formula  method  remark  result
SiI2N(CH3)2(ads) → SiIN(CH3)2(ads) + I(ads) on hexagonal MoSi2(10-11) (Si termination)  harmonic transition-state theory on optB88-vdW//rev-vdW-DF2  the same calculation in rev-vdW-DF2 missed its lab check on barriers; the surface itself rearranges  log10 of the backward rate constant in s⁻¹ (300 °C, per site at unit coverages) 5.2
surface reaction SiH2F2* → SiH2F* + F* on the Si-terminated PtSi(011) surface (axes b < a < c)  harmonic transition-state theory on RPBE//rev-vdW-DF2  -  log10 of the backward rate constant in s⁻¹ (300 °C, per site at unit coverages) -5.1; log10 of the reaction probability per collision from the gas (300 °C) -12.9
dissociation of adsorbed Ti(C6H6)2 into adsorbed Ti(C6H6) and C6H6 on the Si-terminated C54 TiSi2(111) surface  harmonic transition-state theory on RPBE//rev-vdW-DF2  the saddle is mainly another motion than the bond's breaking  log10 of the backward rate constant in s⁻¹ (300 °C, per site at unit coverages) -7.7; log10 of the reaction probability per collision from the gas (300 °C) -12.4
SiCl4* → SiCl3* + Cl* on the Si-terminated NiSi2(111) surface  harmonic transition-state theory on RPBE//rev-vdW-DF2  -  log10 of the backward rate constant in s⁻¹ (300 °C, per site at unit coverages) -3.9; log10 of the reaction probability per collision from the gas (300 °C) -14.9
dissociation of adsorbed Al(CH3)2Br into adsorbed Al(CH3)2 and Br on Mo(110)  harmonic transition-state theory on optB88-vdW//rev-vdW-DF2  the same calculation in rev-vdW-DF2 missed its lab check on barriers; an earlier saddle may be higher; a reactant or product has no intact minimum  log10 of the backward rate constant in s⁻¹ (300 °C, per site at unit coverages) 10.3
reaction IrCl3* + Zn* → IrCl2* + ZnCl* on the Ir(111) surface  harmonic transition-state theory on rev-vdW-DF2  this method missed its lab check on barriers; a bond is so stretched that an adsorbate may be little more than its pieces; the saddle is only one stage's, and another may be higher; DFT didn't follow the whole path  log10 of the backward rate constant in s⁻¹ (300 °C, per site at unit coverages) 5.9
NH3(ad) + F(ad) → NH2(ad) + HF(ad) on IrSi(011) (Si termination, b < a < c)  harmonic transition-state theory on RPBE//rev-vdW-DF2  a lower minimum than the products' lies just after the saddle; no saddle was found on the path  log10 of the backward rate constant in s⁻¹ (300 °C, per site at unit coverages) 10.1
reaction Al(C2H5)3* + TiBr4* → Al(C2H5)3Br* + TiBr3* on the Al-terminated Al3Ti(110) surface  harmonic transition-state theory on rev-vdW-DF2  this method missed its lab check on barriers; the program warned about an electronic state; the saddle is only one stage's, and another may be higher; DFT didn't follow the whole path; a reactant or product has no intact minimum  log10 of the backward rate constant in s⁻¹ (300 °C, per site at unit coverages) 10.5
dissociation of adsorbed CH3CH(CH3)CH2CH(CH3)CH3 into adsorbed CH3CH(CH3)CH2C(CH3)CH3 and H on Ru(10-11)  harmonic transition-state theory on RPBE//rev-vdW-DF2  -  log10 of the backward rate constant in s⁻¹ (300 °C, per site at unit coverages) 7.7; log10 of the reaction probability per collision from the gas (300 °C) -16.2
CH3O* → HCHO* + H* on the Si-terminated NbSi2(10-12) surface  harmonic transition-state theory on RPBE//rev-vdW-DF2  the surface itself rearranges  log10 of the backward rate constant in s⁻¹ (300 °C, per site at unit coverages) 3.5
reaction of Al(CH3CH(CH2)CH3)3Cl* with RuCl3* to form Al(CH3CH(CH2)CH3)2Cl* and Ru(CH3CH(CH2)CH3)Cl3* on aluminum-terminated RuAl(100)  harmonic transition-state theory on r²SCAN+rVV10//rev-vdW-DF2  the same calculation in rev-vdW-DF2 missed its lab check on barriers; the barrier may be far too high, as the path may not begin at the reactant's lowest pose; only an estimate, as no saddle converged  log10 of the backward rate constant in s⁻¹ (300 °C, per site at unit coverages) -3.6
the reaction Al(C2H5)(Cp)* → Al(C2H5)* + (Cp)* on Al-terminated θ-CuAl2(001)  harmonic transition-state theory on rev-vdW-DF2  this method missed its lab check on barriers; the saddle has no imaginary mode on a rigid slab  log10 of the backward rate constant in s⁻¹ (300 °C, per site at unit coverages) 8.9
dissociation of adsorbed COH into CO* and H* on Si-terminated t-WSi2(112) (tetragonal)  harmonic transition-state theory on optB88-vdW//rev-vdW-DF2  the same calculation in rev-vdW-DF2 missed its lab check on barriers; a lower minimum than the products' lies just after the saddle  log10 of the backward rate constant in s⁻¹ (300 °C, per site at unit coverages) 1.2
surface reaction SiO(ads) → O(ads) + Si(ads) on Al/Ir-terminated IrAl(110)  harmonic transition-state theory on rev-vdW-DF2  this method missed its lab check on barriers; only an estimate, as no saddle converged  log10 of the backward rate constant in s⁻¹ (300 °C, per site at unit coverages) 11.1; log10 of the reaction probability per collision from the gas (300 °C) 0.0
SiCl3N(C(CH3)(NCH3))(CH3)* → SiCl2N(C(CH3)(NCH3))(CH3)* + Cl* on Si-terminated RhSi(011) (MnP-type, b < a < c)  harmonic transition-state theory on optB88-vdW//rev-vdW-DF2  the same calculation in rev-vdW-DF2 missed its lab check on barriers; the saddle is mainly another motion than the bond's breaking  log10 of the backward rate constant in s⁻¹ (300 °C, per site at unit coverages) -6.4; log10 of the reaction probability per collision from the gas (300 °C) 0.0
SiH2I* → SiH2* + I* on the Si-terminated TaSi2(10-12) surface  harmonic transition-state theory on r²SCAN+rVV10//rev-vdW-DF2  the same calculation in rev-vdW-DF2 missed its lab check on barriers; the surface itself rearranges  log10 of the backward rate constant in s⁻¹ (300 °C, per site at unit coverages) 3.9